crystal & symmetry & case & method & remark & result \\
\hline
(100)-oriented Sr$_3$As$_2$ surface & Immm, No. 71 & thickness t = 9.1 Å & HISS+SOC & doubtful: so small a gap may close between the k-points & calculated E$_g$ 0.07 eV \\
LaCu$_4$Ga$_6$ & P$\bar{6}$m2, No. 187 & - & BEEF-vdW & - & mean density of states in a window of roughly ±0.4 eV centred on E$_F$ 0.339 states/eV per atom \\